[PBEsol (partly with r²SCAN force constants) + T-matrix and Boltzmann transport] 4H-SiC [P63mc], Li on Si's site, 4H polytype, quasi-cubic (k) Si site, charge -3, no free-carrier scattering, 1e20 defects/cm³ (remark: the same calculation in r2SCAN missed its lab check on dopants that give free carriers; the defect's scattering is probably a little low): mean defect-induced phonon scattering rate at 2 THz = 0.22 ns⁻¹, mean defect-induced phonon scattering rate at 3 THz = 1.1 ns⁻¹, mean defect-induced phonon scattering rate at 4 THz = 3.2 ns⁻¹, mean defect-induced phonon scattering rate at 6 THz = 18 ns⁻¹, mean defect-induced phonon scattering rate at 8 THz = 79 ns⁻¹, mean defect-induced phonon scattering rate at 12 THz = 64 ns⁻¹